## the aqueous cleavage of the Si-N bond of Si(CH3)(NH2)2-NHSiH3 (a cluster model of SiCN) by HF with H3PO4, 3 further explicit waters, etchant at 1 mol/L, its parts already together, associative path
ωB97M-V/SMD//B3LYP-D4 results
remark: this method missed its lab check
electronic energy change from the isolated reactants to intermediate 3 (adduct): -189.8 kJ mol⁻¹
electronic energy of the fourth transition structure (breaking of the Si–N bond) measured from the reactants at infinite separation: -161.9 kJ mol⁻¹
E_elec(PC) rel. to isolated reactants: -202.5 kJ mol⁻¹